Relaxed structures from a DFT study of an N vacancy near the interface of Si3N4 on the polar faces of GaN

They can include metastable forms and reference structures, such as a clean host or a free molecule. Learned potentials proposed many of the starting structures, and made any amorphous part.

A periodic cell (Ga75H21N145Si50, charge +4, net moment 1 μB), relaxed in r2SCAN:
291
Lattice="11.4786 0 0 -0.4415 11.4701 0 -0.2932 -0.2245 23.9293" pbc="T T T"
H 7.262 10.261 0.024
N 10.177 1.231 0.427
N 0.044 6.633 0.535
N 9.193 4.394 0.681
N 1.728 0.396 0.801
N 7.01 1.951 0.769
N 6.14 4.976 0.767
N 3.082 5.785 0.812
N 2.193 8.842 0.822
N 10.555 9.618 0.782
N 4.307 11.096 0.79
N 3.849 2.705 0.858
N 8.311 7.349 0.936
N 5.279 8.085 0.89
N 7.424 10.393 1.01
Ga 8.743 2.495 1.261
Ga 11.046 4.779 1.315
Ga 9.232 10.933 1.326
Ga 0.38 1.498 1.374
Ga 5.742 3.161 1.42
Ga 4.788 6.283 1.42
Ga 1.797 7.024 1.366
Ga 10.139 7.821 1.365
Ga 0.863 10.142 1.39
Ga 6.543 0.266 1.451
Ga 3.391 0.886 1.484
Ga 7.866 5.556 1.471
Ga 3.936 9.338 1.503
Ga 2.806 4.143 1.554
Ga 7.009 8.607 1.577
N 0.382 1.73 3.298
N 8.814 2.491 3.258
N 11.018 4.792 3.251
N 1.719 7.079 3.337
N 10.127 7.83 3.311
N 9.242 10.926 3.292
N 6.551 0.191 3.399
N 3.491 0.938 3.416
N 5.674 3.251 3.369
N 2.601 3.997 3.421
N 7.897 5.538 3.38
N 4.83 6.31 3.38
N 3.928 9.357 3.416
N 0.836 10.115 3.354
N 7.02 8.604 3.472
Ga 1.711 0.43 4.005
Ga 10.102 1.226 3.986
Ga 7.033 1.985 3.97
Ga 0.823 3.498 3.987
Ga 9.245 4.258 3.95
Ga 6.125 5.024 4.024
Ga 3.048 5.823 4.016
Ga -0.028 6.575 3.984
Ga 8.37 7.325 4.021
Ga 2.142 8.853 4.025
Ga 10.552 9.63 3.978
Ga 7.472 10.419 4.012
Ga 3.938 2.709 4.053
Ga 5.248 8.079 4.066
Ga 4.369 11.145 4.066
N 10.12 1.217 5.94
N 7.028 1.983 5.935
N 0.833 3.498 5.935
N 9.245 4.27 5.904
N -0.044 6.565 5.934
N 10.552 9.638 5.931
N 1.709 0.45 5.964
N 3.922 2.734 5.991
N 6.133 5.028 5.961
N 3.041 5.798 5.96
N 8.363 7.337 5.955
N 5.243 8.088 5.997
N 2.149 8.866 5.971
N 7.474 10.409 5.96
N 4.362 11.153 6.008
Ga 7.91 5.545 6.549
Ga 6.582 0.203 6.598
Ga 3.468 0.954 6.631
Ga 0.4 1.724 6.618
Ga 8.791 2.491 6.568
Ga 5.697 3.243 6.591
Ga 2.594 4.015 6.601
Ga 11.002 4.78 6.576
Ga 4.807 6.295 6.605
Ga 1.724 7.078 6.591
Ga 10.125 7.863 6.584
Ga 7.024 8.616 6.571
Ga 3.913 9.363 6.615
Ga 0.827 10.141 6.619
Ga 9.239 10.903 6.597
N 8.785 2.497 8.524
N 5.683 3.24 8.546
N 11.014 4.786 8.531
N 7.899 5.561 8.49
N 1.733 7.083 8.536
N 10.129 7.896 8.538
N 7.013 8.62 8.516
N 6.569 0.193 8.569
N 3.469 0.96 8.602
N 0.411 1.723 8.595
N 2.594 4.013 8.566
N 4.802 6.286 8.555
N 3.91 9.355 8.563
N 0.839 10.147 8.594
N 9.239 10.906 8.56
Ga 9.225 4.302 9.108
Ga 6.15 5.022 9.144
Ga -0.04 6.596 9.129
Ga 8.354 7.35 9.105
Ga 5.254 8.079 9.134
Ga 10.106 1.224 9.177
Ga 7.02 1.988 9.157
Ga 3.92 2.752 9.2
Ga 0.843 3.511 9.228
Ga 3.028 5.798 9.19
Ga 2.149 8.853 9.215
Ga 7.472 10.386 9.159
Ga 4.347 11.131 9.167
Ga 1.718 0.438 9.275
Ga 10.565 9.668 9.26
N 9.212 4.347 11.037
N 8.357 7.383 11.028
N 10.084 1.241 11.126
N 7.014 1.982 11.135
N 6.156 4.996 11.107
N -0.049 6.635 11.055
N 5.258 8.046 11.081
N 7.458 10.387 11.139
N 3.921 2.757 11.197
N 0.837 3.526 11.242
N 3.018 5.795 11.159
N 2.158 8.828 11.182
N 4.318 11.086 11.153
N 1.742 0.43 11.299
N 10.578 9.736 11.304
Ga 6.545 0.179 11.632
Ga 10.965 4.872 11.64
Ga 8.8 2.573 11.661
Ga 7.89 5.632 11.694
Ga 4.814 6.254 11.691
Ga 10.1 7.898 11.719
Ga 7.012 8.586 11.69
Ga 3.937 9.261 11.745
Ga 3.522 0.961 11.773
Ga 5.705 3.241 11.762
Ga 1.677 7.049 11.803
Ga 9.161 10.986 11.82
Ga 0.356 1.716 11.856
Ga 2.607 4.045 11.87
Ga 0.933 10.091 12
H 0.193 1.549 13.397
N 6.215 0.09 13.508
H 4.016 1.213 13.512
N 8.935 2.952 13.524
N 10.77 5.2 13.581
N 8.058 5.788 13.626
N 4.983 6.118 13.609
N 9.992 7.825 13.625
N 6.975 8.309 13.6
N 1.409 7.084 13.746
N 2.974 4.26 13.839
N 4.049 8.685 13.755
N 9.039 -0.031 13.934
N 5.582 3.166 13.886
H -0.045 4.531 13.993
N 1.548 9.786 13.96
H 6.561 3.372 14.115
Si 9.125 4.577 14.067
Si 8.394 7.428 14.145
Si 5.488 7.631 14.202
H 4.213 9.609 14.177
Si -0.237 6.829 14.257
H 0.424 2.675 14.45
Si 4.623 4.666 14.393
Si 5.409 1.323 14.479
Si 2.371 8.317 14.487
H 9.357 10.953 14.469
Si 8.861 1.69 14.639
Si 6.992 11.109 14.626
N 7.211 1.332 15.17
N 0.514 3.406 15.166
Si 0.87 10.584 15.241
Si 2.112 3.939 15.323
N 1.494 0.801 15.477
N 9.155 4.325 15.74
N 10.648 10.64 15.675
N 3.313 2.767 15.836
N 4.608 0.449 15.871
N 10.055 1.831 15.897
N 5.679 7.642 15.916
N 8.456 7.86 15.862
N 6.55 10.162 15.928
N -0.409 6.789 16.011
N 4.709 4.842 16.114
Si 10.56 3.463 16.179
N 2.788 8.035 16.178
Si -0.133 0.804 16.266
Si 2.976 1.171 16.262
H 8.986 5.126 16.333
N 1.936 5.28 16.407
Si 7.024 8.576 16.452
Si 9.795 7.591 16.897
Si 4.36 7.932 16.909
N 1.271 10.036 16.887
Si 5.237 10.872 16.914
Si 4.523 3.357 16.989
H 6.393 2.063 17.073
Si 0.467 5.757 17.146
Si 3.432 5.412 17.222
Si -0.378 10.206 17.294
N 4.226 9.585 17.525
N 11.046 4.214 17.614
Si 2.493 9.179 17.596
N 5.651 2.349 17.708
N 2.55 1.369 17.909
H 6.799 6.069 17.862
N 10.289 8.924 17.948
N -0.157 0.327 17.997
N 9.4 6.462 18.121
N 4.045 6.71 18.121
N 6.811 0.138 18.159
N 3.459 3.998 18.188
N 7.079 8.786 18.157
H 1.93 0.656 18.271
N 0.595 6.75 18.575
H 8.693 2.15 18.74
Si 7.928 5.991 18.8
Si 7.343 10.39 18.876
Si 2.654 2.722 18.951
N 9.632 2.214 19.123
Si 10.051 3.886 19.061
Si 5.853 1.279 19.166
N 2.085 8.869 19.332
Si 10.356 0.702 19.421
N 8.35 4.435 19.352
Si 10.587 6.486 19.384
N 8.957 10.695 19.494
Si 10.083 9.341 19.62
Si 6.499 8.167 19.718
Si 4.279 6.286 19.845
Si 1.603 7.278 19.896
N 4.943 -0.084 19.958
N 1.325 3.029 20.03
N 3.853 2.274 20.071
N 10.934 4.966 20.09
N 5.424 4.909 20.165
N 7.551 6.926 20.245
N 2.553 5.884 20.297
N 9.874 7.774 20.333
N 4.905 7.924 20.285
N 6.63 9.785 20.321
N 6.396 2.47 20.366
Si 7.11 4.023 20.444
N 2.106 0.34 20.536
N -0.062 9.883 20.607
Si 1.701 10.08 20.591
Si 1.13 4.654 20.652
Si 3.751 0.736 20.806
Si 4.889 3.368 20.76
Si 4.76 9.743 20.817
N 10.967 0.932 21.146
Si 1.097 1.611 21.122
H -0.432 10.679 21.149
N 0.566 7.359 21.473
Si 8.664 7.381 21.55
H 0.154 8.292 21.524
N 3.108 9.874 21.685
Si 7.233 10.127 21.929
N 8.338 0.306 22.16
N 7.334 4.314 22.172
N 8.193 8.78 22.337
N 4.48 3.641 22.409
N 0.749 4.852 22.35
N 9.513 6.032 22.378
N 5.505 10.159 22.407
H 7.546 0.845 22.537
N 4.033 0.949 22.481
Si 9.782 1.261 22.492
N 10.08 3.039 22.5
N 1.603 2.329 22.64
H 5.459 6.124 22.572
Si -0.209 6.24 22.672
Si 8.928 4.39 22.849
Si 5.759 4.728 22.952
Si 4.029 10.837 22.977
Si 3.399 2.417 23.072
Si 0.292 3.405 23.122
H 1.972 8.636 23.732
H 10.191 9.382 23.691
H 5.026 7.918 23.8
H 7.948 7.273 23.859

A periodic cell (Ga75H21N145Si50, charge -1), relaxed in r2SCAN:
291
Lattice="11.4786 0 0 -0.4415 11.4701 0 -0.2932 -0.2245 23.9293" pbc="T T T"
H 7.303 10.39 0.024
N 10.13 1.222 0.393
N 0.053 6.57 0.53
N 9.134 4.399 0.644
N 1.712 0.484 0.848
N 7.024 1.968 0.794
N 6.138 5.039 0.769
N 2.182 8.893 0.824
N 10.569 9.628 0.774
N 4.315 11.094 0.794
N 4.017 2.681 0.881
N 3.203 5.941 0.89
N 8.341 7.382 0.928
N 5.34 8.162 0.916
N 7.45 10.445 1.019
Ga 8.765 2.5 1.166
Ga 0.336 1.678 1.251
Ga 10.965 4.678 1.254
Ga 1.806 7.05 1.334
Ga 10.178 7.809 1.335
Ga 9.261 10.983 1.3
Ga 6.544 0.296 1.446
Ga 5.793 3.208 1.421
Ga 2.788 4.184 1.363
Ga 7.875 5.588 1.437
Ga 0.86 10.215 1.37
Ga 3.413 0.93 1.471
Ga 4.866 6.369 1.469
Ga 3.94 9.35 1.503
Ga 7.065 8.663 1.561
N 8.825 2.51 3.24
N 11.019 4.805 3.224
N 0.387 1.77 3.261
N 2.633 4.035 3.335
N 1.721 7.108 3.331
N 10.144 7.852 3.299
N 0.845 10.143 3.346
N 9.261 10.95 3.289
N 6.559 0.21 3.405
N 3.505 0.965 3.415
N 5.711 3.288 3.383
N 7.919 5.566 3.367
N 4.877 6.352 3.426
N 3.936 9.378 3.422
N 7.048 8.639 3.47
Ga 1.705 0.476 3.95
Ga 7.057 2.011 3.948
Ga 0.863 3.53 3.923
Ga 9.26 4.268 3.925
Ga 3.067 5.833 3.947
Ga 10.125 1.263 3.954
Ga 3.944 2.763 3.996
Ga 6.156 5.049 4.029
Ga -0.02 6.579 3.95
Ga 8.39 7.347 4.004
Ga 2.144 8.874 4.009
Ga 10.564 9.653 3.958
Ga 7.494 10.452 4.002
Ga 5.274 8.119 4.071
Ga 4.372 11.173 4.057
N 1.708 0.472 5.934
N 10.125 1.236 5.93
N 7.037 1.997 5.927
N 0.846 3.522 5.902
N 9.25 4.284 5.897
N 3.051 5.819 5.925
N -0.041 6.58 5.918
N 10.555 9.654 5.922
N 3.931 2.759 5.957
N 6.149 5.046 5.97
N 8.371 7.355 5.95
N 5.257 8.116 6.003
N 2.152 8.886 5.961
N 7.483 10.429 5.957
N 4.367 11.172 6.001
Ga 7.923 5.56 6.549
Ga 6.586 0.221 6.593
Ga 3.467 0.983 6.599
Ga 0.407 1.75 6.594
Ga 8.794 2.505 6.562
Ga 5.701 3.254 6.579
Ga 2.604 4.038 6.572
Ga 11.012 4.791 6.556
Ga 4.811 6.313 6.587
Ga 1.732 7.09 6.566
Ga 10.136 7.879 6.576
Ga 7.037 8.639 6.574
Ga 3.915 9.384 6.608
Ga 0.831 10.165 6.601
Ga 9.247 10.925 6.593
N 8.778 2.504 8.522
N 5.684 3.244 8.535
N 2.594 4.027 8.538
N 11.012 4.795 8.517
N 7.903 5.571 8.491
N 4.805 6.296 8.539
N 1.732 7.094 8.517
N 10.13 7.909 8.533
N 7.017 8.635 8.519
N 3.906 9.364 8.548
N 6.565 0.202 8.557
N 3.46 0.977 8.56
N 0.406 1.738 8.574
N 0.833 10.157 8.577
N 9.233 10.916 8.56
Ga 9.227 4.305 9.114
Ga 6.147 5.024 9.146
Ga -0.037 6.603 9.124
Ga 8.355 7.36 9.111
Ga 5.25 8.089 9.133
Ga 10.104 1.235 9.181
Ga 7.011 1.987 9.179
Ga 3.912 2.759 9.204
Ga 0.851 3.522 9.224
Ga 3.028 5.807 9.186
Ga 2.146 8.865 9.21
Ga 7.461 10.406 9.183
Ga 4.332 11.151 9.166
Ga 1.721 0.451 9.265
Ga 10.563 9.684 9.271
N 9.209 4.342 11.04
N -0.053 6.635 11.046
N 8.353 7.38 11.028
N 10.071 1.245 11.124
N 6.151 4.988 11.101
N 3.011 5.804 11.136
N 5.251 8.049 11.071
N 4.283 11.098 11.103
N 1.722 0.429 11.247
N 7.001 1.965 11.15
N 3.903 2.762 11.162
N 0.836 3.53 11.223
N 2.15 8.835 11.171
N 7.434 10.398 11.154
N 10.561 9.744 11.309
Ga 10.969 4.868 11.649
Ga 6.479 0.161 11.716
Ga 8.782 2.567 11.691
Ga 7.882 5.624 11.708
Ga 4.804 6.251 11.701
Ga 10.099 7.898 11.729
Ga 7.004 8.587 11.7
Ga 3.937 9.286 11.745
Ga 0.36 1.713 11.84
Ga 5.674 3.221 11.773
Ga 1.679 7.052 11.811
Ga 3.491 0.967 11.855
Ga 2.608 4.054 11.919
Ga 9.132 11.002 11.863
Ga 0.934 10.107 12.005
H 3.726 1.112 13.434
H 0.223 1.518 13.377
N 6.088 -0.004 13.547
N 8.943 2.945 13.543
N 10.793 5.192 13.581
N 8.082 5.769 13.626
N 5.003 6.092 13.601
N 9.994 7.813 13.626
N 6.976 8.27 13.588
N 1.395 7.122 13.731
N 4.051 8.676 13.737
N 2.935 4.265 13.798
N 9.014 -0.015 13.928
N 5.565 3.13 13.867
H -0.02 4.525 14.008
N 1.554 9.809 13.958
H 6.535 3.381 14.095
Si 9.15 4.566 14.079
H 4.256 9.611 14.124
Si 8.396 7.413 14.15
Si 5.486 7.602 14.195
Si -0.222 6.828 14.267
Si 4.537 4.642 14.362
H 0.425 2.644 14.46
Si 2.374 8.33 14.48
H 9.31 10.959 14.481
Si 5.59 1.323 14.59
Si 6.946 11.168 14.62
Si 8.826 1.707 14.707
N 0.53 3.387 15.155
N 7.248 1.369 15.274
Si 2.154 3.89 15.268
Si 0.878 10.581 15.261
N 1.505 0.788 15.511
N 9.196 4.318 15.745
N 10.653 10.629 15.685
N 3.345 2.719 15.848
N 4.641 0.448 15.911
N 10.088 1.819 15.895
N 5.678 7.641 15.904
N 8.458 7.85 15.855
N 6.572 10.169 15.926
N -0.402 6.771 16.013
N 4.677 4.819 16.094
Si 10.593 3.439 16.188
N 2.785 8.03 16.162
Si -0.119 0.79 16.285
Si 3 1.16 16.293
H 9.024 5.099 16.364
N 1.924 5.24 16.391
Si 7.024 8.583 16.441
Si 9.795 7.572 16.903
Si 4.351 7.91 16.898
N 1.27 10.006 16.901
Si 5.256 10.855 16.939
Si 4.507 3.327 16.99
H 6.432 2.088 17.115
Si 3.41 5.373 17.212
Si 0.477 5.729 17.164
Si -0.381 10.188 17.311
N 4.226 9.558 17.529
N 11.057 4.173 17.634
Si 2.489 9.147 17.622
N 5.667 2.361 17.735
H 6.821 6.01 17.798
N 2.561 1.328 17.943
N 10.283 8.905 17.946
N -0.145 0.315 18.008
N 9.397 6.409 18.084
N 4.023 6.683 18.099
N 7.069 8.767 18.145
N 6.806 0.111 18.194
N 3.445 3.974 18.198
H 1.988 0.596 18.337
N 0.59 6.737 18.585
Si 7.919 5.968 18.778
Si 7.349 10.362 18.895
Si 2.664 2.692 18.973
N 9.627 2.182 19.103
Si 10.035 3.857 19.08
Si 5.851 1.284 19.183
Si 10.377 0.679 19.437
N 8.342 4.426 19.374
Si 10.56 6.489 19.385
N 2.076 8.838 19.356
H 8.686 2.169 19.49
N 8.969 10.669 19.501
Si 6.474 8.105 19.697
Si 10.082 9.28 19.655
Si 4.236 6.254 19.829
N 4.949 -0.124 19.968
Si 1.576 7.241 19.959
N 3.891 2.231 20.069
N 1.345 2.99 20.069
N 5.368 4.89 20.141
N 10.936 4.955 20.087
N 7.469 6.842 20.21
N 2.538 5.839 20.296
N 9.866 7.75 20.316
N 4.865 7.9 20.256
N 6.62 9.715 20.317
N 6.415 2.487 20.399
Si 7.072 4.091 20.471
N 2.12 0.324 20.602
N -0.059 9.882 20.61
Si 1.686 10.058 20.618
Si 1.097 4.6 20.678
Si 3.772 0.701 20.823
Si 4.891 3.354 20.77
Si 4.747 9.684 20.812
H -0.423 10.699 21.128
N 10.975 0.932 21.186
Si 1.107 1.606 21.197
Si 8.66 7.312 21.465
H 0.105 8.166 21.529
N 0.654 7.308 21.56
N 3.104 9.842 21.705
Si 7.22 10.003 21.93
N 8.303 0.16 22.129
N 9.408 2.913 22.222
N 7.177 4.532 22.167
H 7.482 0.753 22.293
N 9.494 5.98 22.348
N 8.158 8.661 22.339
Si 9.642 1.296 22.415
N 4.481 3.641 22.415
N 0.714 4.745 22.373
N 5.497 10.041 22.419
N 4.171 0.907 22.475
Si -0.232 6.16 22.643
H 5.167 6.187 22.623
N 1.8 2.277 22.665
Si 8.791 4.341 22.778
Si 5.654 4.831 22.95
Si 4.057 10.781 22.973
Si 3.54 2.353 23.102
Si 1.02 3.548 23.564
H 1.963 8.67 23.732
H 10.209 9.394 23.682
H 7.991 7.334 23.846
H 5.075 7.975 23.824

A periodic cell (Ga75H21N145Si50, net moment 1 μB), relaxed in r2SCAN:
291
Lattice="11.4786 0 0 -0.4415 11.4701 0 -0.2932 -0.2245 23.9293" pbc="T T T"
H 7.267 10.359 0.019
N 10.159 1.247 0.416
N 0.042 6.612 0.52
N 9.155 4.411 0.654
N 1.743 0.421 0.813
N 7.021 1.969 0.79
N 6.129 5.022 0.765
N 2.192 8.858 0.815
N 10.561 9.636 0.767
N 4.322 11.087 0.79
N 3.963 2.685 0.876
N 3.133 5.849 0.857
N 8.321 7.377 0.917
N 5.303 8.12 0.902
N 7.435 10.427 1.01
Ga 8.766 2.509 1.185
Ga 0.359 1.519 1.315
Ga 10.952 4.807 1.266
Ga 1.793 7.034 1.342
Ga 10.148 7.832 1.334
Ga 9.24 10.972 1.301
Ga 6.546 0.291 1.447
Ga 5.778 3.198 1.42
Ga 2.77 4.129 1.446
Ga 7.861 5.586 1.439
Ga 4.817 6.322 1.441
Ga 0.867 10.163 1.37
Ga 3.42 0.9 1.472
Ga 3.938 9.344 1.5
Ga 7.032 8.642 1.556
N 8.82 2.505 3.24
N 11.015 4.802 3.218
N 0.386 1.747 3.265
N 1.717 7.093 3.326
N 10.132 7.845 3.294
N 0.838 10.127 3.341
N 9.249 10.94 3.284
N 6.554 0.205 3.401
N 3.499 0.951 3.41
N 5.694 3.275 3.376
N 2.615 4.012 3.367
N 7.904 5.559 3.364
N 4.846 6.333 3.398
N 3.929 9.369 3.415
N 7.029 8.625 3.46
Ga 0.839 3.515 3.942
Ga 9.246 4.265 3.929
Ga 1.71 0.451 3.975
Ga 10.107 1.248 3.964
Ga 7.048 2.003 3.954
Ga 3.942 2.738 4.019
Ga 6.138 5.041 4.024
Ga 3.052 5.824 3.975
Ga -0.028 6.581 3.961
Ga 8.376 7.341 4.006
Ga 2.141 8.863 4.014
Ga 10.554 9.645 3.963
Ga 7.481 10.438 4.003
Ga 5.258 8.1 4.064
Ga 4.371 11.159 4.06
N 1.703 0.461 5.94
N 10.118 1.227 5.928
N 7.03 1.991 5.924
N 0.834 3.51 5.904
N 9.243 4.279 5.892
N 3.042 5.808 5.933
N -0.048 6.573 5.917
N 8.363 7.348 5.946
N 10.548 9.647 5.92
N 3.923 2.748 5.965
N 6.138 5.039 5.961
N 5.247 8.103 5.993
N 2.146 8.877 5.959
N 7.475 10.42 5.953
N 4.362 11.163 5.998
Ga 7.912 5.554 6.55
Ga 6.58 0.214 6.597
Ga 3.463 0.971 6.612
Ga 0.399 1.739 6.605
Ga 8.787 2.5 6.566
Ga 5.696 3.248 6.587
Ga 2.594 4.026 6.584
Ga 11.002 4.786 6.564
Ga 4.804 6.304 6.596
Ga 1.724 7.084 6.577
Ga 10.126 7.873 6.581
Ga 7.026 8.63 6.575
Ga 3.91 9.374 6.611
Ga 0.824 10.153 6.611
Ga 9.238 10.915 6.598
N 8.774 2.5 8.52
N 5.68 3.239 8.535
N 2.588 4.021 8.541
N 11.008 4.79 8.517
N 7.897 5.566 8.487
N 4.8 6.29 8.54
N 1.727 7.089 8.519
N 10.125 7.904 8.532
N 7.011 8.63 8.516
N 3.903 9.359 8.546
N 6.561 0.197 8.555
N 3.457 0.97 8.565
N 0.401 1.732 8.576
N 0.829 10.151 8.578
N 9.228 10.912 8.558
Ga 9.222 4.302 9.118
Ga -0.042 6.599 9.129
Ga 8.35 7.355 9.113
Ga 5.246 8.085 9.138
Ga 10.099 1.23 9.186
Ga 7.007 1.982 9.183
Ga 3.909 2.754 9.211
Ga 0.845 3.517 9.232
Ga 6.143 5.019 9.151
Ga 3.024 5.801 9.192
Ga 2.143 8.86 9.216
Ga 7.456 10.4 9.186
Ga 4.329 11.144 9.172
Ga 1.717 0.445 9.273
Ga 10.557 9.68 9.275
N 9.207 4.341 11.041
N -0.054 6.633 11.048
N 8.351 7.378 11.027
N 10.069 1.244 11.125
N 6.149 4.986 11.102
N 3.01 5.801 11.137
N 5.25 8.047 11.072
N 4.282 11.095 11.105
N 1.72 0.427 11.25
N 7 1.963 11.15
N 3.902 2.759 11.164
N 0.834 3.528 11.226
N 2.15 8.833 11.172
N 7.433 10.396 11.153
N 10.559 9.742 11.307
Ga 6.478 0.159 11.717
Ga 8.781 2.566 11.694
Ga 10.967 4.867 11.652
Ga 7.88 5.623 11.711
Ga 4.803 6.25 11.703
Ga 10.097 7.897 11.729
Ga 7.003 8.586 11.701
Ga 3.936 9.284 11.748
Ga 0.358 1.712 11.844
Ga 5.673 3.219 11.775
Ga 1.679 7.05 11.813
Ga 3.49 0.964 11.859
Ga 2.607 4.052 11.922
Ga 9.13 11.002 11.866
Ga 0.933 10.105 12.006
H 3.726 1.111 13.436
H 0.22 1.521 13.381
N 6.093 -0.001 13.547
N 8.945 2.949 13.545
N 10.796 5.195 13.582
N 8.084 5.773 13.627
N 5.007 6.096 13.601
N 9.996 7.817 13.625
N 6.98 8.275 13.589
N 1.4 7.124 13.732
N 4.055 8.679 13.738
N 2.94 4.268 13.799
N 9.019 -0.011 13.927
N 5.57 3.132 13.867
H -0.016 4.53 14.008
N 1.558 9.812 13.956
H 6.541 3.384 14.093
Si 9.152 4.569 14.081
Si 8.399 7.417 14.149
H 4.261 9.615 14.123
Si 5.49 7.605 14.194
Si -0.219 6.832 14.265
Si 4.544 4.645 14.36
H 0.43 2.654 14.462
Si 2.378 8.334 14.479
H 9.316 10.962 14.48
Si 5.598 1.328 14.589
Si 6.952 11.172 14.618
Si 8.831 1.711 14.708
N 0.537 3.394 15.16
N 7.253 1.372 15.276
Si 2.161 3.896 15.27
Si 0.886 10.589 15.255
N 1.514 0.797 15.509
N 9.201 4.325 15.748
N 10.661 10.638 15.681
N 4.648 0.455 15.911
N 10.093 1.827 15.897
N 3.353 2.728 15.853
N 5.685 7.645 15.905
N 8.463 7.856 15.855
N 6.579 10.174 15.927
N -0.395 6.78 16.013
N 4.688 4.826 16.093
Si 10.598 3.447 16.189
N 2.792 8.038 16.164
Si -0.111 0.799 16.277
Si 3.009 1.167 16.291
H 9.03 5.11 16.361
N 1.935 5.248 16.393
Si 7.031 8.588 16.439
Si 9.801 7.582 16.899
Si 4.36 7.919 16.897
N 1.278 10.018 16.897
Si 5.263 10.862 16.933
Si 4.519 3.335 16.989
H 6.437 2.09 17.108
Si 3.422 5.381 17.209
Si 0.487 5.741 17.159
Si -0.373 10.197 17.305
N 4.236 9.567 17.531
N 11.066 4.187 17.635
Si 2.499 9.161 17.613
N 5.678 2.368 17.735
H 6.824 6.016 17.806
N 2.571 1.333 17.944
N 10.291 8.915 17.944
N -0.136 0.324 18.004
N 9.403 6.422 18.085
N 4.035 6.691 18.1
N 7.078 8.772 18.146
N 6.818 0.118 18.191
N 3.461 3.985 18.203
H 1.985 0.608 18.33
N 0.599 6.75 18.584
Si 7.928 5.979 18.78
Si 7.359 10.368 18.889
Si 2.674 2.702 18.965
N 9.639 2.196 19.103
Si 10.048 3.872 19.076
Si 5.87 1.288 19.175
Si 10.381 0.688 19.424
H 8.674 2.177 19.42
N 8.354 4.438 19.38
Si 10.566 6.505 19.379
N 2.087 8.855 19.353
N 8.976 10.68 19.502
Si 10.092 9.293 19.65
Si 6.484 8.117 19.697
Si 4.248 6.269 19.824
Si 1.587 7.263 19.948
N 4.962 -0.108 19.97
N 3.884 2.247 20.08
N 1.352 3.009 20.061
N 10.947 4.973 20.09
N 5.38 4.901 20.154
N 7.476 6.852 20.217
N 2.545 5.855 20.291
N 9.877 7.763 20.316
N 4.876 7.912 20.259
N 6.632 9.73 20.318
N 6.422 2.494 20.396
Si 7.079 4.098 20.464
N 2.127 0.338 20.605
Si 1.121 4.63 20.648
N -0.049 9.894 20.608
Si 1.695 10.071 20.614
Si 3.779 0.713 20.82
Si 4.898 3.36 20.765
Si 4.761 9.698 20.807
H -0.414 10.709 21.127
N 10.986 0.941 21.177
Si 1.111 1.621 21.175
Si 8.667 7.333 21.46
H 0.125 8.203 21.524
N 0.668 7.34 21.561
N 3.115 9.853 21.701
Si 7.236 10.025 21.926
N 8.325 0.186 22.148
N 7.203 4.508 22.172
H 7.506 0.773 22.339
N 9.51 2.944 22.264
N 9.503 5.997 22.347
N 8.173 8.681 22.341
Si 9.677 1.309 22.407
N 4.488 3.641 22.416
N 0.746 4.796 22.358
N 5.511 10.063 22.418
N 4.157 0.915 22.482
Si -0.226 6.203 22.623
H 5.203 6.182 22.62
N 1.78 2.305 22.666
Si 8.819 4.36 22.781
Si 5.673 4.819 22.942
Si 4.061 10.786 22.967
Si 3.531 2.363 23.089
Si 0.913 3.552 23.487
H 1.967 8.638 23.722
H 10.197 9.396 23.674
H 7.973 7.33 23.835
H 5.043 7.945 23.811
